With PBE, we obtain for trigonal Tl$_2$MnCoBr$_6$ (thallium manganese cobalt bromide) in P$\bar{3}$m1 a density of 5.454 g/cc, a mean nearest-neighbour distance of 2.784 angstrom, a lattice parameter a of 7.459 angstrom, a lattice parameter c of 6.332 angstrom and an avg. NN distance at the Br site (2 neighbors) of 2.629 angstrom.

Calculations on monoclinic As$_2$STe$_2$ in Cm with r²SCAN+D3(BJ) yield a density of 5.395 g/cc, a mean nearest-neighbour distance of 2.517 angstrom, a lattice parameter a of 13.94 angstrom, a cell parameter along the b axis of 3.874 angstrom, a lattice parameter c of 10.01 angstrom and a cell angle beta (conventional cell) of 95.62 degrees.

With PBEsol, we obtain for W2Ir3Co3 in Amm2 a density of 17.96 g/cc, a mean nearest-neighbour distance of 2.564 angstrom, a lattice parameter a of 4.245 angstrom, a cell parameter along the b axis of 5.353 angstrom, a lattice parameter c of 9.125 angstrom and an avg. NN distance at the Ir site (12 neighbors) of 2.644 angstrom.

With LDA, we obtain for trigonal ordered Ge$_{0.125}$Si$_{0.875}$C in P3m1 a density of 3.647 g/cc, a mean nearest-neighbour distance of 1.883 angstrom, a lattice parameter a of 3.085 angstrom, a lattice parameter c of 20.18 angstrom and an avg. NN distance at the Ge site (4 neighbors) of 1.929 angstrom.

Calculations on monoclinic LaTaO$_4$ (lanthanum tantalum oxide) in P2/c with PBEsol yield a density of 7.840 g/cc, a mean nearest-neighbour distance of 2.002 angstrom, a lattice parameter a of 5.295 angstrom, a cell parameter along the b axis of 5.671 angstrom, a lattice parameter c of 5.455 angstrom and a cell angle beta (conventional cell) of 96.99 degrees.

With r²SCAN+D3(BJ), we obtain for monoclinic Sn$_5$CdO$_6$ (tin cadmium oxide) in Pm a density of 6.515 g/cc, a mean nearest-neighbour distance of 2.159 angstrom, a lattice parameter a of 6.025 angstrom, a cell parameter along the b axis of 3.830 angstrom, a lattice parameter c of 8.918 angstrom and a cell angle beta (conventional cell) of 96.69 degrees.

Calculations on rhombohedral ordered Sn$_{0.4}$Si$_{0.6}$ in R3m with PBE yield a density of 4.055 g/cc, a mean nearest-neighbour distance of 2.541 angstrom, a lattice parameter a of 4.206 angstrom, a lattice parameter c of 51.58 angstrom and an avg. NN distance at the Sn site (4 neighbors) of 2.602 angstrom.

Calculations on rhombohedral ordered Cs$_2$Hf$_{0.5}$Ti$_{0.5}$Cl$_6$ in R$\bar{3}$m with PBEsol yield a density of 3.631 g/cc, a mean nearest-neighbour distance of 2.663 angstrom, a lattice parameter a of 7.263 angstrom, a lattice parameter c of 35.54 angstrom and an avg. NN distance at the Ti site (6 neighbors) of 2.340 angstrom.

With PBEsol, we obtain for orthorhombic Cr$_2$MoO$_9$ (chromium molybdenum oxide) in Cmmm a density of 3.572 g/cc, a mean nearest-neighbour distance of 1.805 angstrom, a lattice parameter a of 6.957 angstrom, a cell parameter along the b axis of 12.52 angstrom, a lattice parameter c of 3.673 angstrom and an avg. NN distance at the Cr site (6 neighbors) of 1.805 angstrom.

With PBEsol, we obtain for tetragonal LuBiAl$_2$O$_6$ (lutetium bismuth aluminum oxide) in P4/mmm a density of 8.705 g/cc, a mean nearest-neighbour distance of 1.996 angstrom, a lattice parameter a of 3.705 angstrom, a lattice parameter c of 7.421 angstrom and an avg. NN distance at the Bi site (12 neighbors) of 2.652 angstrom.

With PBE+D3(BJ), we obtain for rhombohedral SnSTe in R3m a density of 6.112 g/cc, a mean nearest-neighbour distance of 2.839 angstrom, a lattice parameter a of 3.898 angstrom, a lattice parameter c of 17.24 angstrom and an avg. NN distance at the Sn site (6 neighbors) of 2.885 angstrom.

With PBEsol, we obtain for rhombohedral MnCoS$_2$ (manganese cobalt sulfide) in R$\bar{3}$m a density of 5.479 g/cc, a mean nearest-neighbour distance of 2.347 angstrom, a lattice parameter a of 3.421 angstrom, a lattice parameter c of 15.97 angstrom and an avg. NN distance at the Mn site (6 neighbors) of 2.459 angstrom.

Calculations on tetragonal TiNbCoAl$_5$ intermetallic in P4/mmm with PBE yield a density of 4.564 g/cc, a mean nearest-neighbour distance of 2.681 angstrom, a lattice parameter a of 3.792 angstrom, a lattice parameter c of 8.468 angstrom and an avg. NN distance at the Nb site (12 neighbors) of 2.839 angstrom.

With PBEsol, we obtain for rhombohedral LiYTe$_2$ (lithium yttrium telluride) in R$\bar{3}$m a density of 5.302 g/cc, a mean nearest-neighbour distance of 3.003 angstrom, a lattice parameter a of 4.276 angstrom, a lattice parameter c of 20.83 angstrom and an avg. NN distance at the Y site (6 neighbors) of 3.049 angstrom.

With PBEsol, we obtain for LaGaAlSb3 in P3m1 a density of 4.929 g/cc, a mean nearest-neighbour distance of 2.737 angstrom, a lattice parameter a of 4.430 angstrom, a lattice parameter c of 11.91 angstrom and an avg. NN distance at the La site (4 neighbors) of 3.080 angstrom.

Calculations on ScSr2VO6 in P4/mmm with PBE yield a density of 4.824 g/cc, a mean nearest-neighbour distance of 2.091 angstrom, a lattice parameter a of 4.001 angstrom, a lattice parameter c of 7.895 angstrom and an avg. NN distance at the Sr site (12 neighbors) of 2.820 angstrom.

Calculations on Ca2BiTaO6 in P4/mmm with PBE yield a density of 6.186 g/cc, a mean nearest-neighbour distance of 2.232 angstrom, a lattice parameter a of 4.236 angstrom, a lattice parameter c of 8.467 angstrom and an avg. NN distance at the Ca site (12 neighbors) of 2.998 angstrom.

With PBE, we obtain for trigonal ScAl$_2$BSb$_4$ in P3m1 a density of 4.352 g/cc, a mean nearest-neighbour distance of 2.567 angstrom, a lattice parameter a of 4.216 angstrom, a lattice parameter c of 14.79 angstrom and an average Sb-site bond length (first coordination sphere) of 2.622 angstrom.

With PBE, we obtain for tetragonal ordered CaZr$_{0.5}$Hf$_{0.5}$O$_3$ in P4/mmm a density of 5.274 g/cc, a mean nearest-neighbour distance of 2.230 angstrom, a lattice parameter a of 4.125 angstrom, a lattice parameter c of 8.251 angstrom and an avg. NN distance at the Ca site (12 neighbors) of 2.917 angstrom.

With LDA, we obtain for orthorhombic ordered In$_{0.5}$Ga$_{1.5}$NAs in Amm2 a density of 6.093 g/cc, a mean nearest-neighbour distance of 2.132 angstrom, a lattice parameter a of 3.698 angstrom, a cell parameter along the b axis of 7.071 angstrom, a lattice parameter c of 10.46 angstrom and an avg. NN distance at the N site (4 neighbors) of 2.079 angstrom.

With PBE, we obtain for cubic Ta$_4$Ge$_3$C in P$\bar{4}$3m a density of 9.186 g/cc, a mean nearest-neighbour distance of 2.243 angstrom, a lattice parameter a of 5.566 angstrom and an average Ta-site bond length (first coordination sphere) of 2.061 angstrom.

With PBEsol, we obtain for orthorhombic RuSe$_2$ (ruthenium selenide) in Pnnm a density of 7.977 g/cc, a mean nearest-neighbour distance of 2.440 angstrom, a lattice parameter a of 4.846 angstrom, a cell parameter along the b axis of 5.939 angstrom, a lattice parameter c of 3.747 angstrom and an avg. NN distance at the Ru site (6 neighbors) of 2.451 angstrom. Experimentally, RuSe2 (pyrite, Pa-3) has a density of 8.25 g/cm³.

Calculations on orthorhombic PdNi$_2$ intermetallic in Immm (spins alternating (110) planes) with PBE yield a density of 9.953 g/cc and a mean nearest-neighbour distance of 2.549 angstrom.

With PBE+D3(BJ), we obtain for trigonal TaSbI in P3m1 a density of 9.247 g/cc, a mean nearest-neighbour distance of 2.806 angstrom, a lattice parameter a of 3.648 angstrom, a lattice parameter c of 6.695 angstrom and an avg. NN distance at the Sb site (3 neighbors) of 2.787 angstrom.